Calculated properties

At the BEEF-vdW level, ZnIn2GeO6 in #164 (at the lattice parameters of ZnGa2GeO6) (remark: without LO-TO splitting) shows a highest phonon wavenumber at q = 0 (without LO–TO splitting) of 683 cm-1.

As measured, unstrained CaAl2O4 (P21/c) has a refractive index of 1.643 (at 589 nm, single value). At the HSE06+BSE level, CaAl2O4 in #11 (+2.4% [100] uniaxial strain, lateral dimensions fixed) shows a real part of the complex refractive index at 589 nm with excitonic effects of 1.850.

At the PBEsol level, LiTa2NbO8 in Cm (remark: doubtful) shows a directional harmonic mean hole mass ⟨1/mh*⟩⁻¹ of 3.692 m_0.

In the lab, unstrained RuO2 (P42/mnm) shows a resistivity of 35 μΩ cm. At the r2SCAN level, RuO2 in #136 ([110]–[001] shear strain: +1.8%) shows an electrical resistivity at 300 K of 32 μΩ cm.

According to HSE03, Rb2SF4Cl2 in #139 (at the lattice parameters of Cs2SF4Cl2) has a calculated direct band gap of 2.974 eV.

According to HSE06+BSE, Li7AgO4 in #215 has an Eb (lowest direct exciton) of 0.898 eV, an energy of the first bright exciton of 3.301 eV and a real part of the complex refractive index at 589 nm with excitonic effects of 1.929.

At the PBEsol+SOC level, LaCoO3 in #167 shows a N(E) within ~0.4 eV of EF of 0.748 states/eV per atom.

At the HSE06 level, Pb3Cd2S3Te2 in R3m shows a unit-cell parameter a of 4.242 Å, a unit-cell edge length c of 51.83 Å, a ρ of 7.388 g/cm^3 and a mean nearest-neighbour distance of 2.939 Å.

At the HSE06 level, NaAuZn2Sn in #107 (remark: without LO-TO splitting) shows a highest phonon wavenumber at q = 0 (without LO–TO splitting) of 173 cm-1.

At the rVV10 level, PdSe2Br6 in P-1 (at 4 GPa) shows an atomic volume of 26 Å³ per atom.

According to optPBE-vdW, Ca2Pd3Si in #166 ((11-20) in-plane biaxial strain of +2%, no out-of-plane cell relaxation) has a N(E) within ~0.2 eV of EF of 0.318 states/eV per atom, a ΔE vs. the undeformed cell of 9.749 meV/atom and an average in-plane stress (tensile positive) of 3.999 GPa.

According to r2SCAN, HfZr3O in #221 has an E_f of -1.2 eV/atom.

At the MACE-MPA-0 (machine-learned potential) level, WSiO4 in #109 shows a C44 of 82.73 GPa, a VRH Poisson's ratio of 0.340, a vL (polycrystal) of 6.441 km/s, a S-wave velocity of the polycrystalline material of 3.174 km/s and a θD from the mean sound velocity of 489.8 K.

At the r²SCAN+SOC level, LaAuZn2Sn in I4mm shows a N(E) within ~0.2 eV of EF of 0.387 states/eV per atom.

At the PET-MAD-S 1.6 (machine-learned potential) level, Cd3HgSe2STe in #8 shows a S-wave velocity of the polycrystalline material of 1.528 km/s and a θD from the mean sound velocity of 165.6 K.

According to PET-OMAD-S (machine-learned potential), Ca6SeTe3S2 in #5 has a S-wave velocity of the polycrystalline material of 2.792 km/s and a θD from the mean sound velocity of 306.3 K.

At the r2SCAN level, LaPdAl4Ge2 in R-3m shows a frequency of the lowest Γ-point optical mode (negative values denote imaginary frequencies) of 69.09 cm-1.

According to LDA, CsNaZn2P2 in P4mm has a directional harmonic mean hole mass ⟨1/mh*⟩⁻¹ of 0.423 m_0, a Hill-averaged shear modulus GH of 12.84 GPa, a Young's modulus E in the Hill approximation of 33.83 GPa, a C11 of 93.54 GPa and a C12 of 11.06 GPa.

According to r2SCAN, Sn4ZnPbS2Te4 in #8 has an effective mass of electrons of 0.32 m_0.

According to SevenNet-0 (machine-learned potential), SiTiN2O in #107 has a C44 of 31.42 GPa and a VRH Poisson's ratio of 0.376.

At the r²SCAN+D3(BJ) level, TaPdAl in #107 shows a N(E) within ~0.2 eV of EF of 0.319 states/eV per atom, an average Fermi velocity of 5.114 10⁵ m/s, a Drude plasma energy ħω_p averaged over directions of 4.178 eV, an ωp (basal plane) of 4.370 eV, a bare c-axis plasma frequency ωp,c of 3.766 eV and a ρ0λ averaged over transport directions of 16.14 10⁻¹⁶ Ω m².

At the HSE06 level, GeTe in #156 shows a N(E) within ~0.2 eV of EF of 0.077 states/eV per atom.

According to r²SCAN+D3(BJ)-ATM, CsIrS2 in P-3m1 has an atomic volume of 23 Å³ per atom.

According to GW (G0W0@HSE06), CsZnBiF6 in #149 ((10-10) in-plane biaxial strain of -1.5%, no out-of-plane cell relaxation) has a calculated E_gap of 7.9 eV.